Calculated properties

formula & system & theory & shortest bond from adsorbate H to surface Ru [Å] & largest adsorption-induced change in C-H bond length [Å] & largest adsorption-induced change in C-N bond length [Å] & largest adsorption-induced change in Si-N bond length [Å] \\
\hline
trimethyl(pyrrolidino)silane adsorbed on Ru(0001), with a quarter layer of O in hcp hollows (2×2) & coverage 0.99 per nm², intact & r2SCAN+rVV10 & 1.94 & 0.093 & -0.056 & 0.029 \\